Calculated properties

PuPaO4 [I41/amd] was studied in r2SCAN+U, where its volume magnetization μ_0M equals 0.72 T.

Within r2SCAN, Ti2ZnSe4 [Fd-3m] is found to have a volume magnetization μ_0M of 0.15 T and a P(E_F) of 98 %.